formula; method; static dielectric constant
samsonite (Ag4MnSb2S6); r²SCAN and PBEsol+U; 17.1